DFT results

[HSE06] monoclinic ZrO2 (P21/c), La on Zr's site next to N on O's site, charge +3, spin 1/2, on the O site with 3 Zr at a mean 2.09 Å, about C1 symmetry, nucleus: Zr with 7 O at 2.02 to 2.30 Å and 1 N at 2.58 Å, 2.58 Å from the atom with the most spin (remark: the sign means little, as η is near 1): quadrupole interaction constant eQV_zz/h for zirconium-91 = -36.8 MHz, η_Q = 0.92
[r²SCAN on HSE06 geometries] ZrHfO4 (Pc), Al(Hf)–W(Hf) complex, polar orthorhombic phase, Hf and Zr in alternate (001) planes, charge 0, spin 1/2, about C1 symmetry, nucleus: Zr with 7 O at 2.01 to 2.35 Å, 3.46 Å from the atom with the most spin (remark: not checked against measurements): quadrupole interaction constant eQV_zz/h for zirconium-91 = -28.1 MHz